Relaxed structures from a DFT study of a Si dangling bond (backed by two Ge and one Si) near the interface of HfO2/SiO2 on Si0.75Ge0.25(001) strained to Si

They can include metastable forms and reference structures, such as a clean host or a free molecule. Learned potentials proposed many of the starting structures, and made any amorphous part.

A reaction's end (FGe22H3Hf33O130Si100), relaxed in r2SCAN:
289
Lattice="10.8885 0 0 0 10.8885 0 1.0626 -0.3853 38.1647" pbc="T T T"
Si 1.872 1.442 0.115
Si 9.178 3.65 0.091
O 2.698 2.82 0.189
O 8.323 8.141 0.152
Si 9.471 9.297 0.214
Si 3.998 3.85 0.263
Si 2.009 7.067 0.28
Si 4.241 9.237 0.253
Si 7.29 6.92 0.43
Si 7.546 1.884 0.464
F 0.672 1.406 1.215
Si 0.26 8.168 1.485
Ge 3.093 10.822 1.522
Si 8.476 0.095 1.635
Si 5.685 2.797 1.596
Ge 8.402 5.303 1.724
Si 3.029 5.513 1.653
Ge 5.658 8.061 1.685
Ge 10.456 3.11 1.95
Si 4.334 1.41 2.946
Si 1.54 9.571 2.926
Ge 1.484 4.221 2.973
Si 9.815 6.813 2.96
Ge 7.005 9.629 2.97
Si 6.889 4.135 3.13
Si 4.287 6.799 3.144
Si 9.608 1.341 3.274
Ge 2.873 2.73 4.325
Ge 8.389 8.175 4.344
Si 0.242 0.011 4.43
Si 5.599 0.048 4.393
Si 2.874 8.231 4.375
Si 8.218 2.752 4.515
Si 0.179 5.535 4.458
Si 5.615 5.484 4.53
Si 9.738 9.547 5.749
Si 1.552 1.386 5.809
Si 6.903 1.374 5.822
Si 4.208 4.105 5.771
Si 9.688 4.125 5.795
Si 1.543 6.878 5.775
Si 7.014 6.852 5.824
Si 4.253 9.567 5.777
Ge 8.344 0.014 7.139
Si 2.93 0.06 7.174
Ge 5.531 2.728 7.179
Si 11.062 2.756 7.162
Ge 2.881 5.494 7.165
Si 8.37 5.498 7.187
Si 5.631 8.214 7.17
Ge 11.035 8.173 7.175
Si 9.708 1.39 8.533
Ge 6.953 4.136 8.544
Si 4.291 6.834 8.549
Si 4.234 1.382 8.62
Si 1.508 4.126 8.553
Si 9.687 6.825 8.608
Ge 1.535 9.585 8.552
Si 6.984 9.554 8.566
Si 5.66 0.043 9.941
Si 11.005 0.022 9.921
Si 2.899 2.813 9.922
Ge 8.32 2.717 9.951
Si 5.599 5.486 9.957
Si 11.06 5.468 9.955
Ge 2.931 8.188 9.958
Si 8.326 8.203 9.957
Si 1.512 1.413 11.153
Si 9.666 4.129 11.289
Si 1.529 6.822 11.334
Si 6.952 6.845 11.301
Si 4.342 9.573 11.295
Si 6.968 1.359 11.405
Si 4.273 4.131 11.368
Si 9.662 9.563 11.363
Ge 2.927 0.12 12.515
Ge 11.015 2.675 12.561
Si 2.941 5.549 12.715
Ge 8.301 5.489 12.703
Si 11.064 8.197 12.689
Si 8.303 -0.008 12.81
Si 5.627 2.746 12.771
Ge 5.649 8.203 12.762
Ge 1.529 4.085 13.897
Si 1.615 9.609 13.885
Si 4.256 1.342 14.085
Si 9.734 1.331 14.081
Si 9.713 6.862 14.086
Si 6.952 4.114 14.171
Si 4.205 6.92 14.199
Ge 7.003 9.536 14.362
Si 2.611 2.514 15.24
Si 10.886 5.225 15.245
Si 0.515 0.188 15.313
Si 8.679 2.981 15.334
Si 3.227 8.779 15.363
Si 5.021 10.43 15.413
Si 5.809 5.767 15.46
Si 8.224 7.843 15.637
O 1.538 1.389 15.755
O 9.782 4.116 15.812
O 7.032 6.762 15.896
H 0.767 5.837 16.349
O 3.049 3.312 16.585
O 8.145 2.203 16.67
O 11.159 10.254 16.718
H 5.257 -0.025 16.82
O 2.441 8.651 16.831
O 5.094 5.412 16.882
O 8.873 8.077 17.134
Si 1.247 9.368 17.689
Si 2.577 3.384 18.13
O 6.451 3.551 18.069
Si 7.838 2.72 18.172
O 1.049 3.974 18.234
O 10.012 5.91 18.171
Si 5.294 4.658 18.289
Si 9.763 7.499 18.371
O 11.192 8.255 18.39
O 2.673 1.903 18.748
O 9.209 3.467 18.661
O 3.806 4.226 18.805
Si 10.486 4.488 18.814
O 1.941 10.268 18.842
O 7.438 1.497 19.126
O 5.933 5.586 19.456
Si 2.055 0.758 19.688
O 8.982 7.738 19.801
O 11.444 1.282 20.055
O 6.66 10.068 20.144
Si 7.523 0.544 20.415
O 10.721 4.731 20.385
O 9.12 0.255 20.6
O 2.92 0.566 21.035
Si 6.385 5.188 20.964
Si 10.38 1.031 21.219
O 7.829 4.528 21.229
Si 9.189 7.989 21.394
Hf 5.997 8.795 21.475
O 5.284 4.152 21.592
O 6.386 6.658 21.673
O 10.365 8.947 21.744
O 7.068 1.209 21.807
O 3.249 5.75 21.821
Hf 9.711 4.459 21.992
O 4.146 8.223 22.041
O 10.023 2.414 22.065
O 9.317 6.577 22.243
O 7.853 8.572 22.226
O 2.853 3.133 22.323
Si 3.888 4.358 22.348
O 1.547 7.689 22.309
O 11.034 0.274 22.497
Si 3.01 7.177 22.529
O 5.386 10.272 22.737
Hf 3.148 1.024 22.945
O 11.291 4.808 23.304
Hf 0.69 9.226 23.284
O 2.581 9.947 23.447
Hf 7.58 6.632 23.499
Hf 6.578 0.841 23.696
O 4.902 1.95 23.744
O 1.589 1.804 23.889
O 3.839 4.593 24.006
O 6.469 5 23.973
Hf 10.433 1.531 24.121
O 8.859 4.857 24.111
O 8.407 1.972 24.165
O 3.344 7.199 24.204
O 5.877 7.608 24.202
Hf 1.845 3.819 24.329
Hf 4.435 9.186 24.286
O 11.463 7.819 24.818
Hf 10.431 6.023 24.893
O 8.734 7.447 24.948
O 10.637 10.591 24.892
Hf 5.038 5.912 25.14
O 6.22 10.137 25.052
O 3.716 0.325 25.214
Hf 7.502 3.598 25.168
O 11.001 3.066 25.415
O 1.382 5.47 25.624
O 6.581 1.661 25.704
Hf 4.543 2.187 25.879
O 2.718 3 26.053
O 5.588 4.001 26.083
Hf 2.156 7.306 26.168
O 3.716 8.761 26.189
O 6.706 6.257 26.475
O 3.761 6.014 26.665
O 8.604 9.762 26.681
O 9.794 5.985 26.768
Hf 6.815 -0.259 26.918
Hf 8.301 7.577 26.942
Hf 10.523 10.409 26.947
O 1.458 0.764 27.003
O 1.28 9.107 27.026
O 8 3.744 27.06
Hf 3.021 10.462 27.06
O 9.929 1.443 27.186
Hf 0.943 2.704 27.313
O 4.697 0.873 27.506
O 6.504 8.793 27.71
Hf 6.516 4.903 28.044
O 1.945 6.89 28.23
O 9.973 7.934 28.18
O 7.274 1.124 28.343
O 10.395 3.904 28.359
Hf 8.884 2.484 28.533
O 2.25 3.776 28.473
O 4.914 3.651 28.601
Hf 3.38 5.46 28.648
O 8.024 6.162 28.705
Hf 9.957 5.842 28.91
O 5.23 6.368 29.001
O 2.769 9.707 29.021
O 10.621 10.323 29.029
Hf 0.832 8.498 29.137
Hf 5.611 1.876 29.356
O 0.928 1.856 29.496
Hf 5.783 8.302 29.543
O 7.308 3.461 29.559
O 5.427 10.459 29.799
O 3.746 1.493 30.043
O 11.069 6.922 30.272
O 9.283 1.866 30.426
Hf 2.365 2.949 30.353
O 2.916 5.093 30.535
O 7.394 8.182 30.53
Hf 10.903 0.477 30.738
Hf 3.628 10.343 30.659
O 9.544 4.645 30.902
O 4.413 8.446 31.034
O 0.907 9.345 31.046
O 5.858 2.506 31.389
Hf 7.938 3.232 31.553
O 1.968 0.84 31.721
O 1.064 3.67 31.805
Si 10.584 4.479 32.12
Si 7.717 8.386 32.1
O 3.505 3.364 32.23
O 7.088 4.915 32.248
Hf 11.164 7.852 32.303
O 9.887 0.086 32.434
O 2.396 7.199 32.408
O 9.174 7.818 32.371
O 7.471 9.935 32.467
Hf 2.514 5.169 32.609
Si 4.843 2.595 32.666
O 7.803 1.688 32.775
O 11.242 5.795 32.775
O 3.229 9.825 32.834
O 6.503 7.576 32.916
O 4.28 1.105 33.03
Si 8.412 0.233 33.077
Si 2.766 0.465 33.111
O 4.729 5.927 33.097
Hf 4.059 7.934 33.108
O 9.778 3.556 33.221
Si 6.379 5.924 33.257
O 5.448 3.316 34.003
O 11.19 8.713 34.093
O 1.913 0.782 34.402
O 2.43 5.18 34.572
O 8.26 0.051 34.701
O 7.175 5.832 34.681
Si 9.98 3.417 34.895
O 3.41 7.594 34.963
O 11.506 2.849 35.237
O 8.757 2.502 35.386
O 9.646 4.912 35.39
O 9.252 7.463 35.409
Si 1.963 1.933 35.547
O 3.487 2.528 35.462
Si 5.112 2.783 35.523
Si 10.749 8.135 35.527
Si 8.495 6.046 35.622
Si 2.43 6.434 35.591
Si 7.797 1.224 35.712
O 6.178 1.544 35.657
O 11.818 6.976 35.885
O 5.392 3.737 36.816
O 10.801 9.213 36.776
O 1.97 1.131 36.962
O 2.846 5.86 37.058
O 7.908 5.949 37.136
O 8.106 0.778 37.221
H 5.958 9.42 37.21
O 4.075 7.879 37.952

A reaction's end (FGe22H3Hf33O130Si100), relaxed in r2SCAN:
289
Lattice="10.8885 0 0 0 10.8885 0 1.0626 -0.3853 38.1647" pbc="T T T"
O 2.797 2.779 0.108
Si 7.976 6.735 0.081
Si 9.157 3.624 0.18
Si 4.012 3.873 0.23
Si 9.363 9.327 0.226
Si 1.544 1.771 0.333
Si 1.937 7.092 0.291
O 8.019 8.353 0.304
Si 4.075 9.376 0.286
Si 7.527 1.891 0.492
Si 0.165 8.158 1.495
Ge 2.807 0.054 1.603
Si 5.641 2.775 1.601
Si 3.015 5.526 1.628
Si 8.473 0.126 1.665
Ge 10.822 2.821 1.734
Ge 8.337 5.254 1.841
Ge 5.537 8.277 1.789
Si 4.276 1.392 2.958
Ge 1.508 4.203 2.971
Si 9.778 6.79 2.986
Si 1.455 9.517 2.988
Ge 7.035 9.662 3.019
Si 4.278 6.79 3.137
Si 9.742 1.332 3.197
Si 6.825 4.077 3.168
Si 5.57 0.06 4.422
Ge 2.885 2.748 4.369
Si 2.852 8.212 4.398
Ge 8.382 8.161 4.393
Si 0.215 -0.031 4.493
Si 8.297 2.724 4.452
Si 0.178 5.499 4.454
Si 5.593 5.481 4.556
Si 1.552 1.374 5.822
Si 6.95 1.373 5.795
Si 4.209 4.104 5.816
Si 9.692 4.104 5.797
Si 1.532 6.843 5.788
Si 7 6.837 5.849
Si 9.719 9.526 5.809
Si 4.241 9.552 5.791
Ge 8.329 0.005 7.173
Si 2.926 0.05 7.193
Ge 5.572 2.723 7.175
Si 11.059 2.739 7.179
Ge 2.869 5.48 7.201
Si 8.373 5.478 7.197
Ge 11.037 8.146 7.204
Si 5.619 8.201 7.191
Si 4.257 1.373 8.614
Si 9.706 1.377 8.553
Si 1.501 4.105 8.577
Ge 6.965 4.124 8.566
Si 4.284 6.824 8.572
Si 9.685 6.801 8.629
Si 6.973 9.54 8.589
Ge 1.537 9.569 8.569
Si 11.005 0.006 9.938
Si 2.912 2.797 9.927
Si 5.657 0.033 9.961
Ge 8.324 2.704 9.976
Si 11.057 5.449 9.979
Si 5.601 5.474 9.972
Ge 2.931 8.179 9.983
Si 8.325 8.187 9.972
Si 1.522 1.397 11.159
Si 9.668 4.114 11.315
Si 6.953 6.832 11.318
Si 4.342 9.564 11.315
Si 6.97 1.346 11.423
Si 4.277 4.116 11.381
Si 1.528 6.809 11.351
Si 9.662 9.548 11.378
Ge 2.928 0.108 12.535
Ge 11.026 2.659 12.572
Si 2.945 5.536 12.727
Ge 8.302 5.476 12.722
Si 11.065 8.184 12.705
Si 8.305 -0.021 12.826
Si 5.629 2.734 12.787
Ge 5.652 8.194 12.777
Ge 1.534 4.072 13.909
Si 1.615 9.597 13.902
Si 4.258 1.33 14.101
Si 9.741 1.318 14.092
Si 9.715 6.85 14.101
Si 6.953 4.102 14.188
Si 4.206 6.911 14.21
Ge 7.005 9.525 14.378
Si 0.518 0.177 15.329
Si 2.614 2.503 15.255
Si 8.685 2.969 15.344
Si 10.892 5.214 15.257
Si 3.229 8.767 15.377
Si 5.024 10.418 15.429
Si 5.81 5.758 15.473
Si 8.226 7.833 15.65
O 1.54 1.379 15.768
O 9.789 4.104 15.82
O 7.035 6.75 15.908
H 0.776 5.825 16.358
O 3.054 3.307 16.594
O 8.153 2.19 16.678
O 11.162 10.244 16.733
H 5.259 -0.037 16.836
O 2.444 8.641 16.844
O 5.086 5.411 16.891
O 8.878 8.071 17.141
Si 1.25 9.358 17.704
Si 2.581 3.376 18.14
O 6.459 3.555 18.059
Si 7.841 2.716 18.178
O 1.054 3.966 18.242
O 10.014 5.901 18.171
Si 5.297 4.654 18.296
Si 9.766 7.489 18.379
O 11.197 8.243 18.401
O 9.213 3.46 18.667
O 2.678 1.893 18.751
O 3.812 4.216 18.815
Si 10.49 4.482 18.821
O 1.945 10.259 18.853
O 7.428 1.499 19.131
O 5.938 5.582 19.458
Si 2.059 0.752 19.697
O 8.981 7.729 19.805
O 0.56 1.28 20.058
O 6.663 10.064 20.144
Si 7.525 0.541 20.416
O 10.725 4.732 20.389
O 9.123 0.258 20.591
O 2.925 0.563 21.042
Si 6.389 5.189 20.968
Si 10.381 1.031 21.22
O 7.833 4.528 21.229
Si 9.192 7.989 21.396
Hf 5.999 8.797 21.48
O 5.287 4.153 21.594
O 6.391 6.661 21.673
O 10.371 8.947 21.736
O 7.074 1.206 21.808
O 3.252 5.75 21.819
Hf 9.713 4.459 21.997
O 4.147 8.223 22.033
O 10.024 2.414 22.064
O 9.321 6.577 22.247
O 7.858 8.575 22.228
O 2.857 3.133 22.324
Si 3.891 4.359 22.349
O 1.549 7.689 22.306
O 11.029 0.272 22.499
Si 3.013 7.178 22.525
O 5.382 10.278 22.735
Hf 3.154 1.025 22.953
O 11.295 4.808 23.303
Hf 0.692 9.226 23.282
O 2.581 9.946 23.448
Hf 7.584 6.636 23.501
Hf 6.579 0.843 23.697
O 4.908 1.957 23.745
O 1.59 1.803 23.887
O 3.841 4.596 24.005
O 6.472 5.003 23.97
Hf 10.435 1.529 24.124
O 8.862 4.858 24.11
O 8.409 1.974 24.164
O 3.348 7.202 24.2
O 5.88 7.613 24.198
Hf 1.848 3.819 24.328
Hf 4.437 9.188 24.285
O 11.465 7.819 24.815
Hf 10.435 6.024 24.893
O 8.739 7.448 24.948
O 10.638 10.588 24.892
O 6.226 10.139 25.044
Hf 5.043 5.915 25.138
O 3.721 0.328 25.207
Hf 7.503 3.6 25.166
O 11.005 3.068 25.413
O 1.386 5.472 25.622
O 6.585 1.662 25.705
Hf 4.547 2.191 25.881
O 2.721 3.001 26.051
O 5.59 4.003 26.081
Hf 2.159 7.309 26.163
O 3.719 8.765 26.186
O 6.711 6.256 26.471
O 3.765 6.018 26.659
O 8.606 9.759 26.681
O 9.798 5.986 26.767
Hf 6.821 -0.256 26.911
Hf 8.306 7.575 26.942
Hf 10.524 10.409 26.948
O 1.459 0.766 26.997
O 1.283 9.109 27.021
O 8.003 3.747 27.055
Hf 3.021 10.465 27.058
O 9.929 1.443 27.177
Hf 0.946 2.707 27.311
O 4.697 0.874 27.504
O 6.494 8.799 27.695
Hf 6.519 4.903 28.046
O 1.955 6.899 28.224
O 9.977 7.935 28.18
O 7.275 1.12 28.342
O 10.398 3.901 28.349
Hf 8.884 2.484 28.524
O 2.249 3.788 28.467
O 4.913 3.651 28.602
Hf 3.387 5.468 28.644
O 8.029 6.162 28.703
Hf 9.962 5.841 28.913
O 5.238 6.373 28.993
O 2.767 9.718 29.017
O 10.626 10.327 29.029
Hf 0.837 8.501 29.133
Hf 5.612 1.871 29.358
O 0.94 1.856 29.497
Hf 5.78 8.316 29.529
O 7.309 3.453 29.552
O 5.423 10.468 29.805
O 3.743 1.492 30.044
Hf 2.376 2.959 30.343
O 11.085 6.923 30.266
O 9.289 1.868 30.417
O 2.925 5.11 30.53
O 7.404 8.218 30.498
Hf 10.912 0.48 30.741
Hf 3.618 10.35 30.663
O 9.554 4.655 30.871
O 4.398 8.444 31.007
O 0.917 9.346 31.042
O 5.859 2.496 31.387
Hf 7.952 3.208 31.546
O 1.963 0.834 31.752
O 1.074 3.676 31.783
Si 10.59 4.48 32.09
Si 7.73 8.38 32.071
O 3.509 3.363 32.215
O 7.1 4.902 32.206
O 9.178 7.787 32.33
Hf 11.175 7.858 32.302
O 9.882 0.1 32.425
O 2.394 7.21 32.445
O 7.484 9.916 32.483
Hf 2.523 5.172 32.603
Si 4.841 2.59 32.664
O 7.787 1.671 32.772
O 11.246 5.787 32.769
O 3.245 9.82 32.835
O 6.501 7.564 32.861
O 4.276 1.106 33.04
O 4.731 5.915 33.025
Si 8.414 0.226 33.086
Si 2.768 0.453 33.138
Hf 4.095 7.935 33.08
O 9.776 3.513 33.153
Si 6.374 5.912 33.197
O 5.437 3.315 34.002
O 11.122 8.84 34.034
O 1.944 0.738 34.46
O 2.516 5.177 34.566
O 7.168 5.834 34.625
O 8.266 0.053 34.712
Si 9.989 3.394 34.835
O 3.555 7.581 34.961
O 11.513 2.845 35.176
O 9.671 4.912 35.254
O 9.28 7.459 35.315
O 8.761 2.507 35.359
O 3.483 2.517 35.482
Si 5.106 2.783 35.526
Si 8.524 6.037 35.499
Si 2.505 6.461 35.546
Si 10.757 8.173 35.453
Si 1.954 1.929 35.571
Si 7.804 1.236 35.716
O 6.187 1.555 35.664
O 1.025 7.077 35.657
O 5.416 3.775 36.79
O 10.741 9.147 36.786
O 1.859 1.227 37.033
O 8.024 5.941 37.05
O 2.795 5.913 37.053
O 8.122 0.801 37.229
H 5.791 9.581 37.258
F 10.536 6.165 37.647
O 3.992 7.931 37.998

A reaction's end (FGe22H3Hf33O130Si100), relaxed in HSE06:
289
Lattice="10.8885 0 0 0 10.8885 0 1.0626 -0.3853 38.1647" pbc="T T T"
Si 1.878 1.43 0.133
Si 9.167 3.636 0.104
O 2.704 2.804 0.208
O 8.323 8.135 0.179
Si 9.471 9.287 0.23
Si 3.998 3.836 0.277
Si 2.006 7.066 0.288
Si 4.234 9.233 0.267
Si 7.288 6.917 0.443
Si 7.541 1.878 0.483
F 0.666 1.412 1.218
Si 0.258 8.157 1.499
Ge 3.087 10.811 1.545
Si 8.474 0.085 1.644
Si 5.682 2.786 1.615
Ge 8.393 5.291 1.733
Si 3.026 5.505 1.655
Ge 5.652 8.054 1.697
Ge 10.448 3.097 1.963
Si 1.535 9.559 2.94
Si 4.332 1.399 2.961
Ge 1.481 4.217 2.978
Si 9.813 6.8 2.965
Ge 7.001 9.622 2.978
Si 6.885 4.126 3.141
Si 4.282 6.785 3.153
Si 9.605 1.325 3.284
Ge 2.868 2.723 4.329
Ge 8.387 8.164 4.345
Si 0.241 -0.001 4.44
Si 5.597 0.039 4.402
Si 2.873 8.22 4.381
Si 8.217 2.742 4.518
Si 0.174 5.526 4.464
Si 5.612 5.474 4.538
Si 1.55 1.377 5.814
Si 6.901 1.365 5.824
Si 4.204 4.096 5.774
Si 9.686 4.114 5.796
Si 7.013 6.844 5.828
Si 1.54 6.869 5.776
Si 9.735 9.536 5.751
Si 4.252 9.556 5.781
Ge 8.344 0.006 7.138
Si 2.93 0.052 7.173
Ge 5.529 2.72 7.178
Si 11.06 2.748 7.162
Ge 2.879 5.487 7.164
Si 8.37 5.489 7.185
Si 5.631 8.206 7.17
Ge 11.033 8.163 7.175
Si 9.708 1.381 8.53
Ge 6.952 4.128 8.54
Si 4.292 6.826 8.545
Ge 1.535 9.578 8.548
Si 4.233 1.373 8.62
Si 1.506 4.117 8.551
Si 9.686 6.815 8.607
Si 6.983 9.546 8.563
Si 5.661 0.035 9.935
Si 11.003 0.014 9.915
Ge 8.319 2.708 9.946
Si 2.898 2.807 9.916
Si 5.598 5.479 9.949
Si 11.061 5.46 9.949
Si 8.326 8.196 9.949
Ge 2.933 8.182 9.953
Si 1.511 1.406 11.14
Si 9.666 4.123 11.28
Si 1.53 6.815 11.326
Si 6.95 6.839 11.287
Si 4.346 9.566 11.287
Si 6.967 1.351 11.399
Si 4.273 4.125 11.359
Si 9.662 9.555 11.353
Ge 2.929 0.116 12.502
Ge 11.014 2.667 12.548
Si 2.947 5.547 12.702
Ge 8.3 5.485 12.688
Si 11.064 8.19 12.676
Si 8.304 -0.016 12.797
Si 5.625 2.741 12.758
Ge 5.652 8.197 12.751
Ge 1.532 4.082 13.877
Si 1.617 9.601 13.868
Si 4.256 1.337 14.071
Si 9.733 1.322 14.068
Si 9.711 6.858 14.07
Si 6.952 4.11 14.152
Si 4.209 6.916 14.188
Ge 7.006 9.528 14.348
Si 2.61 2.509 15.223
Si 10.88 5.218 15.22
Si 0.519 0.183 15.291
Si 8.674 2.974 15.313
Si 3.232 8.777 15.341
Si 5.817 5.763 15.447
Si 5.024 10.423 15.389
Si 8.227 7.838 15.626
O 1.536 1.385 15.722
O 9.775 4.111 15.775
O 7.038 6.757 15.878
H 0.751 5.823 16.333
O 3.038 3.304 16.571
O 8.141 2.207 16.653
O 11.172 10.255 16.698
H 5.259 -0.037 16.797
O 2.454 8.66 16.813
O 5.109 5.403 16.869
O 8.879 8.07 17.12
Si 1.259 9.373 17.669
Si 2.573 3.386 18.115
O 6.455 3.546 18.064
Si 7.845 2.721 18.156
O 1.054 3.987 18.229
O 10.028 5.919 18.168
Si 5.299 4.652 18.276
Si 9.775 7.506 18.358
O 11.203 8.262 18.365
O 9.211 3.48 18.632
O 2.657 1.91 18.739
O 3.809 4.22 18.78
Si 10.489 4.494 18.804
O 1.948 10.272 18.824
O 7.457 1.502 19.116
O 5.93 5.574 19.449
Si 2.049 0.759 19.674
O 9.006 7.752 19.791
O 11.436 1.265 20.047
O 6.656 10.077 20.13
Si 7.521 0.549 20.405
O 10.706 4.719 20.376
O 9.113 0.256 20.605
O 2.914 0.58 21.019
Si 6.373 5.19 20.961
Si 10.377 1.028 21.215
O 7.813 4.534 21.239
Si 9.189 7.987 21.386
Hf 5.991 8.796 21.453
O 5.269 4.165 21.593
O 6.37 6.661 21.663
O 7.059 1.211 21.793
O 3.239 5.764 21.829
O 10.351 8.942 21.774
Hf 9.701 4.461 21.987
O 4.149 8.23 22.041
O 10.023 2.411 22.058
O 9.307 6.572 22.228
O 7.844 8.559 22.202
O 2.846 3.15 22.329
O 1.553 7.71 22.309
Si 3.878 4.374 22.352
O 11.032 0.277 22.494
Si 3.011 7.193 22.531
O 5.409 10.258 22.735
Hf 3.131 1.037 22.929
O 11.27 4.804 23.307
Hf 0.694 9.237 23.289
O 2.59 9.962 23.44
Hf 7.57 6.635 23.487
Hf 6.574 0.846 23.683
O 4.885 1.935 23.732
O 1.58 1.82 23.875
O 3.834 4.604 24.006
O 6.464 5.008 23.982
Hf 10.432 1.543 24.11
O 8.848 4.865 24.105
O 8.401 1.983 24.161
O 3.343 7.213 24.203
O 5.874 7.607 24.208
Hf 1.838 3.83 24.332
Hf 4.439 9.194 24.285
O 11.458 7.828 24.819
Hf 10.421 6.032 24.887
O 8.725 7.439 24.941
O 10.639 10.612 24.893
Hf 5.037 5.915 25.148
O 6.216 10.153 25.053
O 3.709 0.327 25.226
Hf 7.493 3.607 25.173
O 11.003 3.063 25.417
O 1.372 5.483 25.612
O 6.57 1.675 25.684
Hf 4.534 2.184 25.864
O 2.711 3.005 26.046
O 5.58 4.005 26.088
Hf 2.152 7.314 26.168
O 3.706 8.771 26.184
O 6.7 6.262 26.484
O 3.751 6.024 26.666
O 8.609 9.767 26.679
O 9.788 5.995 26.764
Hf 6.822 -0.251 26.915
Hf 8.301 7.578 26.939
Hf 10.528 10.425 26.947
O 1.459 0.769 27.015
O 1.279 9.116 27.031
O 7.986 3.749 27.066
Hf 3.019 10.466 27.068
O 9.934 1.454 27.2
Hf 0.94 2.707 27.317
O 4.696 0.89 27.502
O 6.515 8.81 27.717
Hf 6.515 4.914 28.053
O 1.939 6.894 28.226
O 9.974 7.929 28.18
O 7.266 1.138 28.334
O 10.389 3.912 28.361
Hf 8.878 2.494 28.538
O 2.249 3.777 28.476
O 4.916 3.673 28.623
Hf 3.378 5.464 28.649
O 8.025 6.17 28.705
Hf 9.958 5.854 28.904
O 5.221 6.386 29.001
O 2.77 9.708 29.03
O 10.624 10.323 29.026
Hf 0.829 8.503 29.137
Hf 5.607 1.884 29.356
O 0.924 1.865 29.512
Hf 5.786 8.317 29.549
O 7.307 3.464 29.568
O 5.42 10.467 29.791
O 3.747 1.501 30.048
O 11.063 6.928 30.27
O 9.271 1.858 30.423
Hf 2.365 2.958 30.358
O 2.902 5.094 30.532
O 7.391 8.203 30.543
Hf 10.896 0.477 30.737
Hf 3.63 10.354 30.665
O 9.552 4.625 30.933
O 4.427 8.467 31.047
O 0.892 9.346 31.045
O 5.865 2.497 31.4
Hf 7.94 3.233 31.561
O 1.969 0.833 31.725
O 1.079 3.672 31.824
Si 10.597 4.471 32.145
Si 7.725 8.397 32.108
O 3.522 3.379 32.221
O 7.092 4.912 32.267
Hf 11.167 7.852 32.308
O 9.891 0.094 32.437
O 2.409 7.205 32.414
O 9.18 7.829 32.368
O 7.481 9.942 32.486
Hf 2.524 5.178 32.612
Si 4.845 2.597 32.67
O 7.822 1.696 32.788
O 11.256 5.798 32.771
O 3.235 9.833 32.839
O 6.519 7.581 32.925
O 4.271 1.114 33.029
Si 8.424 0.241 33.09
Si 2.764 0.468 33.115
O 4.746 5.944 33.108
Hf 4.069 7.941 33.116
O 9.812 3.557 33.262
Si 6.394 5.932 33.268
O 5.441 3.308 34.013
O 11.185 8.705 34.102
O 1.914 0.789 34.405
O 2.442 5.196 34.573
O 8.274 0.056 34.712
O 7.189 5.84 34.69
Si 10.001 3.413 34.931
O 3.424 7.603 34.97
O 11.524 2.845 35.28
O 8.784 2.49 35.413
O 9.647 4.903 35.426
O 9.266 7.452 35.426
O 3.498 2.513 35.478
Si 5.119 2.771 35.532
Si 10.758 8.131 35.539
Si 1.976 1.92 35.566
Si 8.502 6.043 35.641
Si 2.446 6.444 35.595
Si 7.812 1.223 35.727
O 6.195 1.544 35.657
O 11.837 6.984 35.891
O 5.395 3.715 36.833
O 10.803 9.2 36.794
O 1.998 1.101 36.968
O 2.854 5.868 37.061
O 7.904 5.957 37.147
O 8.099 0.779 37.239
H 5.948 9.42 37.227
O 4.064 7.884 37.972
